DFT results

compound & space group & case & method & result \\
\hline
KBa$_{2}$SrTi$_{2}$Ta$_{2}$O$_{12}$ & P$\bar{4}$m2, #115 & temperature: 300 & PET-MAD, anharmonic (SCPH), on a structure that the potential relaxed and DFT didn't & minimum static SCPH frequency in the supercell at 300 K with a machine-learning interatomic potential 66 1/cm; SCPH static frequency of the lowest cell-doubling phonon at 300 K with an MLIP 66 1/cm; degree of anharmonicity at 300 K with zero-point vibrations included (SCPH, ML potential) 0.24; MLIP-based SCPH lattice vibrational free energy at 300 K 25.9 meV atom⁻¹; temperature above which the structure is dynamically stable by SCPH with a machine-learning interatomic potential 0.0 K; anharmonicity measure σ^A at 300 K without zero-point motion (SCPH, machine-learned potential) 0.22 \\
MgCdI4 & I-4 & temperature: 300 & PET-OMat, anharmonic (SCPH), on a structure that the potential relaxed and DFT didn't & minimum static SCPH frequency in the supercell at 300 K with a machine-learning interatomic potential 12 1/cm; SCPH static frequency of the lowest cell-doubling phonon at 300 K with an MLIP 14 1/cm; static frequency of the lowest Γ-point optical phonon, if polar, at 300 K from SCPH with a machine-learned potential 25 1/cm; degree of anharmonicity at 300 K with zero-point vibrations included (SCPH, ML potential) 0.35; MLIP-based SCPH lattice vibrational free energy at 300 K -88.5 meV atom⁻¹; temperature above which the structure is dynamically stable by SCPH with a machine-learning interatomic potential 0.0 K \\